Relaxed structures from a DFT study of interstitial Cu at the P core of the 90° Shockley partial in InP (F-43m)

They can include metastable forms and reference structures, such as a clean host or a free molecule. Learned potentials proposed many of the starting structures, and made any amorphous part.

The defect in the dipole's cell (CuIn288P288, charge +1), relaxed in r2SCAN:
577
Lattice="20.4103 -20.5032 0.021 22.9027 20.5032 -0.0398 0 0 16.707" pbc="T T T"
P 11.425 -10.662 0.024
P 21.138 -7.264 0.002
P 28.304 -7.265 0
In 8.956 -6.361 0.017
In 23.547 -6.404 0
In 30.702 -6.43 0.019
P 30.781 -3.858 0.003
P 37.695 -3.93 0
P 8.853 -3.809 0.015
P 23.693 -3.841 -0.004
In 3.966 -2.975 0.007
In 18.928 -2.988 -0.002
In 26.099 -2.971 -0.008
P 19.358 -0.454 -0.008
In 1.11 0.427 0.003
In 8.184 0.408 0.035
P 36.887 2.936 -0.003
P 22.058 2.985 -0.008
P 29.423 2.952 0.007
In 17.374 3.9 -0.006
In 24.465 3.856 0.005
P 17.437 6.444 0.005
P 24.588 6.411 -0.015
P 31.896 6.365 0.047
In 19.824 7.284 -0.001
In 26.994 7.262 0.009
In 34.325 7.261 -0.004
P 12.648 9.791 -0.015
P 19.84 9.834 0.004
P 27.063 9.818 -0.017
In 15.04 10.626 0.031
In 22.231 10.698 -0.006
In 29.48 10.693 0.012
P 22.184 13.253 -0.014
P 29.443 13.25 -0.014
In 17.391 14.025 -0.003
In 24.586 14.111 -0.017
In 19.641 17.493 -0.031
P 3.534 -0.44 0.066
In 31.897 3.79 0.122
P 15.006 13.175 0.087
In 14.542 0.594 0.194
In 33.186 -3.089 0.288
P 33.936 -0.617 0.904
In 12.052 0.597 1.462
P 36.008 -0.628 1.744
P 12.755 -3.716 1.928
In 12.678 -6.293 2.03
P 30.06 -0.509 2.012
In 25.382 0.438 1.994
In 40.851 0.448 2.04
P 11.424 3.04 2.012
In 6.756 3.896 2.031
In 13.785 3.943 2.045
In 9.065 7.28 2.028
P 22.842 20.057 2.047
P 17.629 -17.507 2.091
In 20.041 -16.647 2.095
P 19.916 -14.094 2.092
P 27.083 -14.06 2.066
In 15.04 -13.262 2.099
In 22.323 -13.242 2.09
P 15.041 -10.684 2.094
P 22.288 -10.685 2.087
P 29.449 -10.68 2.076
In 31.858 -9.9 2.086
In 10.223 -9.755 2.117
In 17.47 -9.822 2.095
In 24.687 -9.825 2.088
P 31.844 -7.36 2.089
P 17.519 -7.257 2.099
P 24.721 -7.269 2.086
P 10.235 -7.172 2.103
In 19.946 -6.406 2.092
In 27.12 -6.429 2.085
P 27.228 -3.868 2.076
P 5.224 -3.815 2.106
P 20.098 -3.845 2.096
In 29.624 -3.051 2.096
In 36.517 -3.142 2.102
In 22.521 -2.973 2.08
In 7.648 -2.911 2.141
In 15.28 -2.926 2.058
P 15.903 -0.44 2.116
P 22.945 -0.43 2.058
In 4.784 0.431 2.131
In 18.274 0.424 2.108
P 4.393 2.977 2.07
P 18.501 2.982 2.083
P 25.707 2.988 2.066
In 35.558 3.725 2.083
In 28.156 3.823 2.093
In 20.889 3.854 2.086
P 35.514 6.32 2.071
P 21.006 6.41 2.084
P 28.25 6.389 2.072
P 13.838 6.477 2.081
In 30.684 7.249 2.135
In 16.241 7.264 2.093
In 23.402 7.283 2.087
P 16.244 9.809 2.115
P 23.44 9.839 2.08
P 30.712 9.826 2.097
In 18.633 10.663 2.094
In 25.85 10.694 2.079
P 18.586 13.215 2.095
P 25.817 13.254 2.069
In 20.97 14.087 2.077
In 28.23 14.132 2.078
P 20.839 16.642 2.058
In 23.227 17.512 2.051
In 34.225 -6.543 2.221
P 7.237 -0.375 2.252
P 33.045 2.884 2.259
P 34.168 -4.002 2.408
In 32.36 0.414 2.654
P 12.317 -0.417 3.853
In 28.829 0.422 4.035
In 37.091 0.427 3.993
In 11.646 -2.881 4.087
P 26.447 -0.445 4.129
P 39.567 -0.438 4.057
P 14.919 2.974 4.119
P 7.876 3.105 4.141
In 39.298 3.841 4.131
In 10.266 3.939 4.111
P 10.255 6.481 4.119
P 24.44 16.644 4.142
In 19.639 17.526 4.134
P 21.231 -17.519 4.181
In 23.632 -16.66 4.183
P 16.281 -14.104 4.18
P 23.508 -14.107 4.179
In 25.903 -13.253 4.172
In 18.704 -13.246 4.179
P 11.426 -10.676 4.195
P 18.68 -10.687 4.177
P 25.855 -10.701 4.174
In 28.251 -9.876 4.169
In 13.842 -9.763 4.172
In 21.095 -9.833 4.176
P 21.141 -7.274 4.174
P 28.25 -7.333 4.174
P 13.864 -7.18 4.151
In 30.662 -6.601 4.187
In 16.315 -6.363 4.182
In 23.545 -6.408 4.171
In 9.035 -6.23 4.194
P 30.647 -4.076 4.166
P 37.704 -3.904 4.204
P 16.432 -3.801 4.189
P 23.686 -3.85 4.166
P 9.068 -3.628 4.199
In 3.94 -2.988 4.184
In 18.898 -2.966 4.177
In 26.09 -2.994 4.161
P 3.538 -0.448 4.174
P 19.361 -0.434 4.234
In 1.136 0.435 4.151
In 14.713 0.401 4.192
In 21.788 0.433 4.176
P 29.365 2.942 4.186
P 22.084 2.986 4.165
P 36.857 2.97 4.151
In 17.305 3.832 4.162
In 24.496 3.855 4.154
P 17.408 6.39 4.179
P 24.62 6.417 4.164
P 31.883 6.354 4.244
In 34.318 7.243 4.164
In 12.65 7.29 4.168
In 19.8 7.251 4.171
In 27.035 7.284 4.164
P 12.639 9.83 4.174
P 19.83 9.806 4.176
P 27.086 9.849 4.164
In 15.048 10.613 4.211
In 22.223 10.678 4.17
In 29.507 10.741 4.175
P 22.177 13.234 4.163
P 29.513 13.318 4.159
In 17.393 14.043 4.188
In 24.579 14.089 4.156
In 31.858 3.777 4.337
P 15.026 13.154 4.264
In 8.36 0.588 4.381
In 32.932 -3.13 4.488
P 32.258 -0.637 5.129
In 10.845 0.589 5.652
P 30.176 -0.642 5.94
P 36.125 -0.502 6.138
In 40.822 0.433 6.147
In 29.584 -3.138 6.237
In 25.355 0.451 6.242
P 11.43 3.038 6.175
In 20.879 3.839 6.244
In 13.819 3.858 6.222
In 28.121 3.853 6.229
P 13.832 6.415 6.237
In 9.066 7.275 6.22
In 23.397 7.269 6.245
P 25.807 13.238 6.245
In 20.971 14.095 6.246
In 28.219 14.109 6.24
P 20.835 16.653 6.225
In 23.224 17.523 6.225
P 22.851 20.072 6.193
P 17.605 -17.518 6.262
In 20.024 -16.661 6.267
P 19.905 -14.104 6.27
P 27.082 -14.066 6.274
In 22.315 -13.252 6.268
In 15.081 -13.218 6.268
P 15.058 -10.654 6.256
P 22.279 -10.693 6.267
P 29.45 -10.68 6.261
In 31.853 -9.878 6.289
In 10.226 -9.759 6.28
In 17.486 -9.813 6.263
In 24.678 -9.833 6.259
P 17.532 -7.254 6.256
P 24.707 -7.278 6.262
P 31.844 -7.336 6.302
P 10.235 -7.176 6.278
In 27.109 -6.457 6.264
In 19.956 -6.406 6.261
In 12.676 -6.295 6.263
P 27.191 -3.901 6.26
P 5.204 -3.844 6.263
P 20.105 -3.85 6.254
P 12.743 -3.713 6.269
In 36.509 -3.051 6.277
In 22.526 -2.982 6.256
In 7.615 -2.918 6.264
In 15.249 -2.911 6.299
P 6.992 -0.433 6.315
P 22.952 -0.441 6.26
In 4.624 0.425 6.297
In 18.115 0.43 6.305
P 4.383 2.982 6.257
P 18.478 2.977 6.254
P 25.688 2.998 6.251
In 35.649 3.847 6.278
In 6.757 3.887 6.257
P 20.999 6.4 6.257
P 28.239 6.412 6.27
P 35.564 6.406 6.252
In 16.225 7.246 6.268
In 30.671 7.276 6.305
P 16.241 9.795 6.296
P 23.436 9.826 6.256
P 30.707 9.844 6.27
In 18.631 10.649 6.263
In 25.846 10.68 6.252
P 18.593 13.2 6.265
In 34.236 -6.533 6.368
P 15.657 -0.375 6.416
P 33.227 2.941 6.432
P 34.192 -3.987 6.486
In 33.849 0.462 6.823
P 10.574 -0.435 8.028
In 29.131 0.41 8.173
In 37.364 0.402 8.171
In 25.896 -13.203 8.346
P 25.874 -10.653 8.349
In 28.278 -9.822 8.346
P 13.898 -7.227 8.327
In 16.339 -6.394 8.349
P 16.484 -3.841 8.344
P 23.693 -3.841 8.348
In 18.928 -2.988 8.348
In 26.099 -2.971 8.34
In 11.273 -2.9 8.259
P 19.358 -0.454 8.342
P 39.749 -0.454 8.28
P 26.643 -0.439 8.255
In 21.757 0.434 8.323
P 36.885 2.936 8.345
P 7.933 2.982 8.322
P 22.058 2.984 8.34
P 29.427 2.956 8.268
P 15 3.107 8.334
In 10.292 3.894 8.275
In 17.373 3.9 8.348
In 24.465 3.855 8.322
In 39.301 3.855 8.324
P 10.254 6.441 8.301
In 12.654 7.248 8.325
In 19.823 7.284 8.343
In 26.985 7.268 8.333
In 34.325 7.262 8.344
P 12.648 9.791 8.339
In 22.231 10.699 8.339
P 22.184 13.253 8.337
P 29.443 13.251 8.338
In 17.391 14.025 8.349
In 24.586 14.112 8.327
P 24.456 16.665 8.313
In 19.641 17.493 8.322
P 21.22 -17.522 8.357
In 23.618 -16.658 8.361
P 16.285 -14.09 8.36
P 23.512 -14.099 8.357
In 18.707 -13.237 8.36
P 11.425 -10.662 8.374
P 18.678 -10.676 8.357
In 13.853 -9.794 8.351
In 21.094 -9.825 8.355
P 21.138 -7.264 8.355
P 28.304 -7.265 8.355
In 8.956 -6.361 8.368
In 23.547 -6.404 8.353
In 30.702 -6.43 8.379
P 30.781 -3.858 8.366
P 37.695 -3.929 8.353
P 8.853 -3.809 8.368
In 3.966 -2.975 8.359
P 3.534 -0.44 8.42
In 1.11 0.427 8.355
In 8.185 0.408 8.387
P 17.437 6.444 8.356
P 24.583 6.41 8.353
P 31.897 6.365 8.386
P 19.84 9.834 8.355
P 27.061 9.822 8.356
In 15.041 10.625 8.384
In 29.48 10.693 8.357
P 15.007 13.175 8.441
In 14.542 0.594 8.548
In 31.899 3.79 8.471
In 33.187 -3.091 8.642
P 33.934 -0.617 9.255
In 12.053 0.597 9.816
P 36.006 -0.627 10.098
P 12.756 -3.715 10.281
In 25.368 0.42 10.33
In 28.122 3.738 10.306
P 17.628 -17.506 10.442
In 20.041 -16.647 10.447
P 19.916 -14.094 10.446
P 27.083 -14.06 10.419
In 22.324 -13.241 10.444
P 15.042 -10.683 10.446
P 22.288 -10.684 10.441
P 29.449 -10.68 10.43
In 31.858 -9.9 10.441
In 17.471 -9.822 10.448
In 24.688 -9.823 10.441
P 31.845 -7.359 10.447
P 24.722 -7.266 10.439
In 19.945 -6.407 10.445
In 27.121 -6.425 10.438
In 12.68 -6.291 10.382
P 27.228 -3.862 10.429
P 20.096 -3.846 10.449
In 22.518 -2.977 10.431
In 15.282 -2.926 10.411
P 30.049 -0.479 10.362
P 22.934 -0.434 10.407
In 40.851 0.449 10.393
P 4.393 2.977 10.424
P 11.424 3.04 10.366
P 18.504 2.982 10.436
P 25.679 2.974 10.405
In 35.567 3.726 10.433
In 6.756 3.896 10.384
In 13.784 3.942 10.399
In 20.893 3.852 10.436
P 35.518 6.322 10.421
P 20.99 6.41 10.437
P 13.838 6.476 10.434
In 9.065 7.28 10.382
In 16.241 7.263 10.445
In 23.376 7.291 10.429
P 23.432 9.845 10.434
P 30.717 9.836 10.448
In 18.632 10.663 10.445
In 25.834 10.719 10.421
P 18.586 13.215 10.447
P 25.812 13.272 10.422
In 20.97 14.088 10.428
In 28.232 14.135 10.428
P 20.839 16.643 10.411
In 23.226 17.513 10.402
P 22.842 20.058 10.4
In 15.044 -13.261 10.451
In 10.233 -9.75 10.467
P 17.519 -7.256 10.452
P 10.236 -7.169 10.456
P 5.225 -3.812 10.459
In 36.517 -3.141 10.456
In 29.621 -3.034 10.451
In 7.649 -2.91 10.494
P 15.904 -0.439 10.469
In 4.785 0.432 10.484
In 18.275 0.424 10.459
P 28.265 6.379 10.459
In 30.715 7.266 10.472
P 16.244 9.809 10.468
In 34.226 -6.542 10.576
P 7.238 -0.374 10.606
P 33.052 2.883 10.606
P 34.168 -4.001 10.763
In 32.361 0.416 11.005
P 12.319 -0.416 12.207
In 37.092 0.426 12.346
In 11.649 -2.88 12.441
P 39.568 -0.437 12.41
In 28.799 0.417 12.383
P 21.23 -17.519 12.534
In 23.631 -16.66 12.536
P 16.282 -14.103 12.534
P 23.509 -14.106 12.532
In 25.904 -13.252 12.525
In 18.705 -13.246 12.532
P 11.43 -10.671 12.548
P 18.681 -10.686 12.531
P 25.856 -10.699 12.527
In 28.252 -9.873 12.522
In 13.847 -9.76 12.526
In 21.095 -9.833 12.529
P 21.141 -7.273 12.528
P 28.25 -7.329 12.528
P 13.865 -7.178 12.504
In 30.661 -6.592 12.54
In 16.316 -6.362 12.536
In 23.545 -6.408 12.525
In 9.039 -6.226 12.547
P 30.642 -4.064 12.52
P 16.433 -3.799 12.543
P 23.683 -3.849 12.519
In 3.941 -2.986 12.538
In 18.899 -2.966 12.531
In 26.087 -2.997 12.515
P 3.539 -0.446 12.528
P 26.422 -0.438 12.482
In 1.137 0.435 12.504
In 14.714 0.401 12.546
In 21.787 0.434 12.529
P 14.921 2.973 12.472
P 22.091 2.988 12.518
P 29.381 2.991 12.548
P 36.859 2.971 12.505
P 7.875 3.106 12.495
In 17.306 3.83 12.515
In 39.3 3.841 12.485
In 10.266 3.939 12.465
In 24.504 3.857 12.508
Cu 28.695 5.26 12.509
P 17.402 6.389 12.533
P 24.58 6.422 12.516
P 10.256 6.482 12.472
In 34.335 7.249 12.517
In 12.652 7.289 12.521
In 19.791 7.253 12.526
In 26.932 7.385 12.516
P 12.641 9.829 12.527
P 19.825 9.807 12.53
P 27.085 9.91 12.517
In 22.215 10.684 12.524
In 29.528 10.753 12.529
P 22.174 13.238 12.517
P 29.515 13.326 12.512
In 17.394 14.043 12.541
In 24.574 14.1 12.511
P 24.439 16.652 12.495
In 19.64 17.526 12.487
P 37.706 -3.903 12.557
P 9.069 -3.624 12.552
P 19.361 -0.433 12.587
P 31.893 6.36 12.598
In 15.049 10.614 12.564
P 15.027 13.154 12.618
In 8.36 0.589 12.735
In 31.91 3.778 12.7
In 32.93 -3.126 12.842
P 32.253 -0.628 13.48
In 10.845 0.589 14.006
P 30.17 -0.61 14.292
P 36.128 -0.503 14.491
In 40.823 0.433 14.501
P 11.43 3.038 14.529
P 22.852 20.073 14.547
P 17.605 -17.518 14.617
In 20.025 -16.661 14.621
P 19.906 -14.104 14.624
P 27.083 -14.066 14.627
In 22.315 -13.251 14.622
In 15.085 -13.217 14.622
P 15.059 -10.653 14.61
P 22.28 -10.692 14.621
P 29.45 -10.68 14.613
In 31.853 -9.878 14.641
In 10.235 -9.754 14.637
In 17.487 -9.812 14.617
In 24.678 -9.832 14.613
P 17.532 -7.254 14.61
P 24.708 -7.276 14.616
P 10.236 -7.173 14.632
In 27.11 -6.453 14.618
In 19.955 -6.407 14.615
In 12.679 -6.293 14.618
P 20.102 -3.851 14.609
P 27.191 -3.895 14.614
P 5.204 -3.841 14.617
P 12.744 -3.712 14.623
In 29.581 -3.118 14.588
In 36.51 -3.052 14.63
In 22.523 -2.986 14.612
In 7.616 -2.916 14.618
P 22.94 -0.445 14.618
In 25.34 0.436 14.612
P 4.383 2.983 14.611
P 18.482 2.977 14.607
P 25.658 2.986 14.619
In 20.883 3.838 14.601
In 35.661 3.848 14.636
In 6.757 3.887 14.61
In 13.819 3.857 14.575
P 13.832 6.414 14.592
P 20.986 6.399 14.612
P 28.258 6.397 14.575
P 35.566 6.407 14.61
In 16.225 7.246 14.624
In 9.066 7.275 14.574
In 23.375 7.277 14.612
P 23.43 9.832 14.609
P 30.712 9.854 14.627
In 18.631 10.649 14.619
In 25.832 10.702 14.618
P 18.593 13.2 14.62
P 25.803 13.254 14.599
In 20.971 14.096 14.603
In 28.22 14.112 14.596
P 20.835 16.654 14.579
In 23.224 17.525 14.581
P 31.845 -7.335 14.651
In 34.237 -6.53 14.72
In 15.25 -2.91 14.654
P 6.992 -0.432 14.668
In 4.624 0.426 14.651
In 18.117 0.43 14.661
In 28.087 3.767 14.721
In 30.702 7.29 14.673
P 16.24 9.795 14.65
P 34.192 -3.984 14.839
P 15.658 -0.374 14.77
P 33.24 2.94 14.8
In 33.852 0.457 15.179
P 10.573 -0.435 16.382
In 37.366 0.402 16.525
In 11.273 -2.9 16.614
P 39.75 -0.454 16.634
P 26.642 -0.439 16.618
In 29.129 0.409 16.555
In 10.292 3.894 16.628
P 21.22 -17.522 16.711
In 23.618 -16.658 16.715
P 16.285 -14.09 16.716
P 23.513 -14.099 16.71
In 18.707 -13.237 16.714
In 25.896 -13.203 16.7
P 18.678 -10.676 16.711
P 25.874 -10.653 16.702
In 13.853 -9.794 16.707
In 21.094 -9.824 16.709
In 28.278 -9.822 16.699
P 13.898 -7.227 16.682
In 16.339 -6.394 16.704
P 16.484 -3.841 16.699
In 21.757 0.434 16.687
P 7.933 2.982 16.676
P 15 3.107 16.687
In 39.303 3.855 16.68
P 10.254 6.441 16.654
In 12.654 7.248 16.679
P 24.456 16.664 16.67
